HSE06 + transition-state theory with r²SCAN prefactors predicts that oxygen vacancy in amorphous In–Ga–Zn–O (In:Ga:Zn = 1:4:1) (mean of the samples) (remark: a learned potential made the glass; not checked against measurements) has an activation energy of the defect's diffusivity (charge +2, 100 to 400 °C) of 1.49 eV. HISS + transition-state theory with r²SCAN prefactors gives H_i in a-In-Ga-Zn-O (In:Ga:Zn = 4:1:1) (174-atom cell, configuration 7) (remark: a learned potential made the glass; the activation energy is too high, to judge by measurements; corrected for the glass's own relaxation) an activation energy of the defect's diffusivity (charge +1, 100 to 400 °C) of 1.15 eV and a log10 of the diffusivity's Arrhenius prefactor in cm²/s (charge +1, 100 to 400 °C) of -1.0. r²SCAN + transition-state theory gives V_O in a-Ga-Zn-O (Ga:Zn = 5:1) (174-atom cell, configuration 4) (remark: a learned potential made the glass; not checked against measurements) an activation energy of the defect's diffusivity (charge +2, 100 to 400 °C) of 1.47 eV and a log10 of the diffusivity's Arrhenius prefactor in cm²/s (charge +2, 100 to 400 °C) of -1.3. r²SCAN + transition-state theory predicts that interstitial H in amorphous In-Zn oxide (In:Zn = 5:1) (174-atom sample no. 4) (remark: a learned potential made the glass; the activation energy is too high, to judge by measurements) has an activation energy of the defect's diffusivity (charge +1, 100 to 400 °C) of 1.28 eV and a log10 of the diffusivity's Arrhenius prefactor in cm²/s (charge +1, 100 to 400 °C) of -1.6.